Computed values

HLE17 run on tetragonal TiRh2Si [I4/mmm] finished: density of states within about 0.4 eV of the Fermi energy = 0.577 states/eV per atom
r2SCAN-L run on triclinic Ti8CoRhAl6 [P1] finished: density of states within about 0.4 eV of the Fermi energy = 0.870 states/eV per atom
HSE06 run on MgCrO3 [R-3], Bi substituting for Cr, 1 in 8 finished: density of states within about 0.4 eV of the Fermi energy = 0.000 states/eV per atom, total spin moment per cell = 15 μB, maximum atom-resolved spin moment = 2.563 μB
HSE06 run on tetragonal Pt5ZnAs [P4/mmm], neutral interstitial B atom (B_i), 28-atom simulation cell finished: density of states within about 0.4 eV of the Fermi energy = 0.178 states/eV per atom
HSE06 run on tetragonal La6SnGe [P4/mmm], neutral vacancy on the Ge sublattice (V_Ge), 32-atom simulation cell finished: density of states within about 0.4 eV of the Fermi energy = 1.010 states/eV per atom
LDA run on ε-FeSi-type nickel monosilicide, Be substitutional on Ni (Be_Ni), 1 in every 16 substituted finished: density of states within about 0.4 eV of the Fermi energy = 0.386 states/eV per atom
r²SCAN run on TaRuB [Pmma] finished: density of states within about 0.4 eV of the Fermi energy = 0.489 states/eV per atom
GGA-PBEsol run on monoclinic Mo2Sb3 [C2/m], Cd substitutional on Sb (Cd_Sb) (site 3 of 3), 1 in every 18 substituted (remark: doubtful: the average over energy may be far from the value at the Fermi level itself, and can even change the other way) finished: density of states within about 0.4 eV of the Fermi energy = 0.522 states/eV per atom